Formula  Space group  System  Theory  Remark  Result
ordered GeS0.5Te0.5 (0 1 0) surface  No. 11  4.0 Å thick  HISS  doubtful: it includes the strain energy of another functional's geometry  surface energy 0.15 J/m²
CoSb2F12  P-1  sheet, 2 layers  r2SCAN+rVV10  -  net magnetic moment 0.20 μB per atom
Bi3Sb5O14  P1  -  r2SCAN  doubtful: the cell and its end members may not have kept one structure  energy of mixing from Bi4O7 and Sb4O7 in the P-1 structure 25.23 meV/atom
silver chromium thiophosphate  No. 13  free-standing 2D crystal, layer count 1  LDA  not the ground state  net magnetic moment 0.30 μB per atom